DFT results

According to PBEsol, B2 AlPt(110) (d_slab = 4.3 Å) has a work function φ of 5.0 eV.